With rev-vdW-DF2, we obtain for the reaction RuO(dmpd)* → RuO* + dmpd* on Ru(0001) (dmpd: 2,4-dimethylpentadienyl) (remark: this method missed its lab check; close to its periodic image, so may depend on the cell's size; the barrier may be far too high, as the path may not begin at the reactant's lowest pose; the saddle is mainly another motion than the bond's breaking) an activation barrier from the adsorbed reactant of 0.84 eV.
Calculations on the reaction Rh(CH2CHCHCH2)(Cp)* → Rh(CH2CHCCH2)(Cp)* + H* on Rh(111) precovered with 7.6 CO per nm² (1.57 nm² of surface per periodic cell) with rev-vdW-DF2 (remark: this method missed its lab check on clean surfaces' barriers; an adsorbate's ring lies on the surface, and has nearly left its metal) yield an activation barrier from the adsorbed reactant of 1.32 eV.
With rev-vdW-DF2, we obtain for the decomposition of surface-bound MoO₂Cl₂ to surface-bound MoO₂Cl and Cl on Mo(321) with 7.2 coadsorbed CO per nm² (1.11 nm² of surface per periodic cell) (remark: this method missed its lab check on clean surfaces' barriers; the layer rearranges into a higher form than its reference, and a lower one may exist; it may split as it lands; the barrier may be too high, as the path starts above the reactants' lowest state; the surface itself rearranges) an activation barrier from the adsorbed reactant of 0.59 eV.
Calculations on CF₃C(O)CO(a) → CC(CF₃)O(a) + O(a) on the Ir(100) facet with optB88-vdW//rev-vdW-DF2 (remark: the same calculation in rev-vdW-DF2 missed its lab check) yield an activation barrier from the adsorbed reactant of 0.95 eV.